{"formula": "OH-terminated m-HfO2(-111) (terminal OH: 2.3 nm⁻², bridging OH: 2.3 nm⁻²)", "case": "S atom (in CH3O3S; bonded to 3 O and C) of reacted MeSO3H (split into CH3O3S (on Hf) and H (on O)), coverage 0.76 × 10¹⁴ cm⁻²", "xc": "r²SCAN ΔSCF on r²SCAN+rVV10 geometries", "remark": "its lab check passed, but had no case like this; other products may be lower", "core-level S 2p3/2 binding energy (from the vacuum level of the adsorbate-free surface, calibrated to one measured line) [eV]": 173.40}